Calculated properties

Within r2SCAN+rVV10, a surface Si atom (bonded to 3 C, and to S of the adsorbate; 0.1 Å above the adsorbate-free surface's top heavy atom) beside reacted EtSH (split into C2H5S (on Si) and H (on C)) on clean (112̄0) surface of the 4H polytype of SiC (adsorbate coverage of 0.93 per nm²) (remark: other products may be lower) is found to have a shortest Si–C bond length of 1.82 Å, a d_max(Si–C) of 1.92 Å and a d(Si–S_ads) of 2.15 Å.